First-principles data

r²SCAN ΔSCF on r²SCAN+rVV10 geometries gives a surface Pt atom (bonded to 9 Pt, and to C of the adsorbate; 0.2 Å above the adsorbate-free surface's top heavy atom; one of 2 alike) beside reacted GaMe3 (split into CH3Ga (on Pt) and 2 × CH3 (on Pt)) on bare Pt(111) (coverage 0.94 per nm²) (remark: its lab check passed, but had no case like this; other products may be lower) a Pt 4f7/2 core-level binding energy relative to E_F (calibrated against one experimental peak) of 71.53 eV, a Pt 4f7/2 binding energy shift relative to the substrate peak of 0.46 eV, a Pt 4f7/2 CLS in the initial-state approximation, relative to the substrate peak of 0.00 eV and a screening component of the substrate-referenced platinum 4f7/2 binding-energy shift of 0.46 eV.